Simulation summary

crystal & case & method & remark & segregation energy from substitutional solution in bulk rhodium (negative when the solute is bound) [eV] \\
\hline
S solute at the Σ9(114)[1$\bar{1}$0] STGB in fcc Rh & Rh-site substitution, d = 0.8 Å from the GB plane, GB area per solute 1.23 nm² & r2SCAN & this method missed its lab check & -1.01 \\